r2SCAN + spin-orbit coupling gives EuSbO<sub>2</sub>Cl [Cmcm] a total spin magnetisation (μ₀M_spin) of 0.89 T.